With ωB97M-V//ωB97X-D3(BJ), we obtain for gaseous Mo(CO)3(NH3) (name: amminetricarbonylmolybdenum) a Mo 5s component of the MO hosting the attached electron after geometry relaxation of the anion of 30 %, a Mo 4d component of the MO hosting the attached electron after geometry relaxation of the anion of 13 %, a C 2p component of the MO hosting the attached electron after geometry relaxation of the anion of 8 %, a C 2s component of the MO hosting the attached electron after geometry relaxation of the anion of 6 %, a contribution from outside the free atoms' occupied shells to the extra electron's orbital in the optimised anion of 34 % and a √⟨r²⟩ of the excess-electron orbital at the anion's equilibrium structure of 3.0 angstrom.
With ωB97M-V//ωB97X-D3(BJ), we obtain for gaseous MoO(OEt) (name: ethoxooxomolybdenum) a Mo 5s component of the MO hosting the attached electron after geometry relaxation of the anion of 64 %, a Mo 4d component of the MO hosting the attached electron after geometry relaxation of the anion of 27 %, an O 2p component of the MO hosting the attached electron after geometry relaxation of the anion of 5 % and a √⟨r²⟩ of the excess-electron orbital at the anion's equilibrium structure of 2.2 angstrom.